With r2SCAN+rVV10, we obtain for a Br atom (bonded to Hf, and to Ti of the surface; one of 4 alike) of intact adsorbed HfBr4 on TiO2(001) (anatase, hydroxylated, terminal OH at 4.7 nm⁻²) (adsorbate coverage of 0.78 per nm²) (remark: the real surface's full reconstruction is left out) an interatomic distance between bonded Br and Hf atoms of 2.79 Å, a r(Br_ads–Ti_surf) of 2.69 Å and a vertical offset Δz from the highest non-H atom of the pre-adsorption surface of 1.0 Å.